r²SCAN+rVV10 gives the reaction Hf(NMe2)4 → Hf(NMe2)3* + NMe2* (Hf(NMe2)4 = tetrakis(dimethylamido)hafnium) on hexagonal-phase La2O3(0001) hydroxylated to 10.0 OH groups/nm² (A = 1.20 nm² per cell) (remark: the slab has a lower form; the surface has many forms, and lower ones may exist) a Hf-O distance at the transition state (a bond that the reaction forms) of 2.09 Å, a N-La distance at the transition state (a bond that the reaction forms) of 2.85 Å, a Hf-N distance at the transition state (a bond that the reaction breaks) of 3.31 Å and a lower bound on the transition state's imaginary frequency of 54 cm-1.
r²SCAN+rVV10 gives the reaction Hf(OtBu)4 → Hf(OtBu)3* + OtBu* (Hf(OtBu)4 = tetrakis(tert-butoxo)hafnium) on bare amorphous HfO2 (1.19 nm² cell) (remark: crowded by its periodic images; one patch of a glass that a learned potential made) a Hf-O distance at the transition state (a bond that the reaction forms, shorter of two) of 1.96 Å, a Hf-O distance at the transition state (a bond that the reaction forms, longer of two) of 2.03 Å, a Hf-O distance at the transition state (a bond that the reaction breaks) of 2.87 Å and a lower bound on the transition state's imaginary frequency of 49 cm-1.
r²SCAN+rVV10 predicts that the reaction Hf(OtBu)4 → Hf(OtBu)3* + OtBu* (Hf(OtBu)4 = tetrakis(tert-butoxo)hafnium) on Ru(0001), with a quarter layer of O in hcp hollows (2×2) (1.76 nm² cell) (remark: the saddle covers only part of the step; the saddle may be that of another motion) has a Hf-O distance at the transition state (a bond that the reaction breaks) of 4.03 Å, a lower bound on the transition state's imaginary frequency of 79 cm-1 and a zero-point correction to the transition-state energy (relative to the separated reactants) of -0.02 eV.